- CaZn7O8 in P3m1, #156: vdW-DF2 calculated smallest direct gap 1.213 eV